zinc-blende ZnS (F-43m), -0.8% biaxial strain in the (110) plane; HSE; theoretical smallest direct gap 3.332 eV; energy relative to the unstrained cell 1.423 meV/atom; mean in-plane stress, positive in tension -1.168 GPa; vs measured: unstrained ZnS (β, F-43m): band gap = 3.6 eV (0 K)
rock-salt PbSe (Fm-3m); evGW@r2SCAN; theoretical smallest direct gap 0.838 eV; vs measured: smallest direct gap = 0.29 eV (rocksalt, 300 K)